First-principles data

When palladium on the gallium site (Pd_Ga) in zinc-blende gallium arsenide (charge 0, spin 3/2, about Td symmetry, nucleus: As with 4 Ga at 2.45 to 2.46 Å, 6.18 Å from the atom with the most spin, mean of 12 alike) is calculated with r²SCAN on HSE06 geometries (remark: the ground state is unsure), the quadrupole coupling eQVzz/h of ⁷⁵As is 5.73 MHz and the net spin on the atom (in its Voronoi cell) is 0.033 electrons.